First-principles data

melt-quenched amorphous InGaZnO4 (quench rate 270 K/ps), O atom (bonded to 4 In at 2.15 to 2.21 Å), defect-free, quenched sample 8 by HSE06 on r2SCAN geometries (remark: such values missed their lab check; a learned potential made the glass) => quadrupole coupling C_Q of ¹⁷O -1.75 MHz